Simulation summary

## ilmenite-type NaMgCl3
r2SCAN results
ω_max: 363 cm-1
maximum longitudinal phonon frequency at the Gamma point: 363 cm-1
average phonon wavenumber: 174 cm-1
TD derived from the average phonon frequency: 334 K
largest phonon band gap: 0 cm-1
zero-point vibrational energy: 32.4 meV atom⁻¹

## RhAsO4 (I41md), conduction electrons
HSE06 + SOC results
thermopower at 600 K for a doping level of 1e+18 cm⁻³: -518 μV K⁻¹
thermopower at 600 K for a doping level of 1e+19 cm⁻³: -322 μV K⁻¹
thermopower at 600 K for a doping level of 1e+20 cm⁻³: -142 μV K⁻¹

## MnCu3 (Pm-3m)
r2SCAN results
net magnetization: 0.00 Bohr magnetons per atom

## strontium platinum oxide Sr2Pt3O8 (C2/m), free holes
r2SCAN + SOC results
remark: The undoped crystal's own electrons and holes change the coefficient by 10 μV/K or more up to 10¹⁸ per cm³ at 900 K, and the second set's often at heavier doping and lower temperature too. Those values hang on the gap, and on giving electrons and holes the same relaxation time. r2SCAN usually makes a gap too narrow. HSE06 gives these bands a gap of 2.90 eV
thermopower at 600 K for a doping level of 1e+18 cm⁻³: 745 μV K⁻¹
thermopower at 600 K for a doping level of 1e+19 cm⁻³: 546 μV K⁻¹
thermopower at 600 K for a doping level of 1e+20 cm⁻³: 348 μV K⁻¹
thermopower at 600 K for a doping level of 1e+21 cm⁻³: 150 μV K⁻¹

## CdAl4As4S (R3m)
r2SCAN results
ε∞: 7.69
ionic contribution to the dielectric constant: 2.46
optical index n: 2.77
birefringence δ: 0.016
electronic zero-frequency reflectivity R(0): 0.221
high-frequency polarizability α∞: 38.3 Å³ per formula unit

## MoBr3 (P63/mcm), at 300 K
r2SCAN+U+rVV10 results
lattice thermal conductivity along the a axis: 0.56 W/mK
lattice contribution to the b-axis thermal conductivity: 0.56 W/mK
lattice part of the thermal conductivity along c: 11 W/mK

## TeSO4 (Ima2)
r2SCAN results
remark: signs depend on the cell's orientation
nonlinear optical coefficient d32: -4.92 pm/V
nonlinear optical coefficient d31: 3.77 pm/V
nonlinear optical coefficient d33: 1.80 pm/V

## Y4C3 (I-43d), holes
HSE06 + SOC results
largest ratio of power factor to scattering time at 300 K: 7.3 ×10¹⁰ W/(m K² s)
largest ratio of power factor to scattering time at 600 K: 19 ×10¹⁰ W/(m K² s)
largest ratio of power factor to scattering time at 900 K: 33 ×10¹⁰ W/(m K² s)

## Nd3Si2S8Br (C2/c)
r2SCAN results
ε∞: 5.68
ionic contribution to the dielectric constant: 8.14
optical index n: 2.38
birefringence δ: 0.064
electronic zero-frequency reflectivity R(0): 0.167
high-frequency polarizability α∞: 48.1 Å³ per formula unit

## intermetallic Ba2MgBi2 (Cmc21), conduction electrons
r2SCAN + SOC results
remark: The undoped crystal's own electrons and holes change the coefficient by 10 μV/K or more up to 10¹⁸ per cm³ at 600 K and up to 10¹⁹ at 900 K, and the second set's often at heavier doping and lower temperature too. Those values hang on the gap, and on giving electrons and holes the same relaxation time. r2SCAN usually makes a gap too narrow. HSE06 gives these bands a gap of 0.47 eV
thermopower at 900 K for a doping level of 1e+18 cm⁻³: -142 μV K⁻¹
thermopower at 900 K for a doping level of 1e+19 cm⁻³: -312 μV K⁻¹
thermopower at 900 K for a doping level of 1e+20 cm⁻³: -176 μV K⁻¹
thermopower at 900 K for a doping level of 1e+21 cm⁻³: -69 μV K⁻¹

## tantalum sulfide TaS4 (C2/c), evaluated at temperature T = 600 K
r2SCAN+rVV10 results
median velocity of phonons carrying heat along the worst-conducting direction: 1.0 km/s
median lifetime of heat-carrying phonons along the direction of lowest thermal conductivity: 11 ps

## NiGe(BO3)2 (R-3)
r2SCAN+U results
rms displacement of O along c at 298 K: 0.074 Å
O RMS displacement ⊥ c at 298 K: 0.060 Å